Simulation summary

Compound; Space group; Case; Theory; Result
Cr3Ti2Hf2N7; R3m; -; N12; "DOS within ~0.4 eV of EF 0.349 states/eV per atom; spin polarization near the Fermi level -26.49 %; largest on-site spin moment 2.193 μ_B"
La8SnBi3Te4; R-3m; neutral Te vacancy (site 2 of 2), 32-atom cell; TM; DOS within ~0.4 eV of EF 0.507 states/eV per atom